{"compound": "FePt2Ni", "space_group": "P4/mmm", "system": "Co substituting for Fe, 25% Co", "method": "PBEsol+DMFT", "maximum PM-phase persistent d-shell moment [μ_B]": 2.765, "maximum instantaneous local moment of a d shell [μ_B]": 2.946}
{"compound": "strontium ruthenium zinc oxide Sr2RuZnO6", "space_group": "I4/m", "system": "neutral Zn vacancy, 40-site supercell", "method": "PBEsol+DMFT", "maximum PM-phase persistent d-shell moment [μ_B]": 1.488, "maximum instantaneous local moment of a d shell [μ_B]": 2.109}
{"compound": "RhNiP", "space_group": "P4/nmm", "system": "(100) surface, 3.5 Å film", "method": "PBEsol+DMFT", "maximum PM-phase persistent d-shell moment [μ_B]": 0.051, "maximum instantaneous local moment of a d shell [μ_B]": 1.180, "quasiparticle mass renormalization": 1.220}
{"compound": "zirconium titanium silver nitride ZrTi2AgN", "space_group": "P4/mmm", "system": "substitutional Hf on the Zr site, 25% Hf substitution", "method": "PBEsol+DMFT", "maximum PM-phase persistent d-shell moment [μ_B]": 0.289, "maximum instantaneous local moment of a d shell [μ_B]": 1.616}
{"compound": "westerveldite (iron monoarsenide)", "system": "(001) surface plane, film 8.9 angstroms in thickness", "method": "PBEsol+DMFT", "remark": "not the ground state", "maximum PM-phase persistent d-shell moment [μ_B]": 1.605, "maximum instantaneous local moment of a d shell [μ_B]": 2.188, "quasiparticle mass renormalization": 2.694}
{"compound": "FeAsO4", "space_group": "Pmn21", "system": "Sn substituting for Fe, 1 in 4", "method": "PBEsol+DMFT", "remark": "not the ground state", "maximum PM-phase persistent d-shell moment [μ_B]": 4.760, "maximum instantaneous local moment of a d shell [μ_B]": 4.783}
{"compound": "alpha-manganese(II) molybdate", "method": "PBEsol+DMFT", "remark": "not the ground state", "maximum PM-phase persistent d-shell moment [μ_B]": 4.794, "maximum instantaneous local moment of a d shell [μ_B]": 4.816}
{"compound": "Ir4Co intermetallic", "space_group": "R-3m", "system": "(0001) surface plane, film 10.8 angstroms in thickness", "method": "PBEsol+DMFT", "maximum PM-phase persistent d-shell moment [μ_B]": 0.698, "maximum instantaneous local moment of a d shell [μ_B]": 1.604, "quasiparticle mass renormalization": 1.352}
{"compound": "TaNbCu3Al3", "space_group": "P4mm", "method": "PBEsol+DMFT", "maximum PM-phase persistent d-shell moment [μ_B]": 0.248, "maximum instantaneous local moment of a d shell [μ_B]": 1.811}
{"compound": "IrCoGe2", "space_group": "Fm-3m", "system": "(110) surface, 8.5 Å film", "method": "PBEsol+DMFT", "maximum PM-phase persistent d-shell moment [μ_B]": 0.637, "maximum instantaneous local moment of a d shell [μ_B]": 1.531, "quasiparticle mass renormalization": 1.847}
{"compound": "CrPt5As", "space_group": "P4/mmm", "system": "Au substituting for Pt (12-fold site), 1 in 20", "method": "PBEsol+DMFT", "maximum PM-phase persistent d-shell moment [μ_B]": 3.759, "maximum instantaneous local moment of a d shell [μ_B]": 3.947}
{"compound": "L10 NiPt", "space_group": "P4/mmm", "system": "Al substituting for Ni, 1 in 16", "method": "PBEsol+DMFT", "maximum PM-phase persistent d-shell moment [μ_B]": 0.423, "maximum instantaneous local moment of a d shell [μ_B]": 1.070}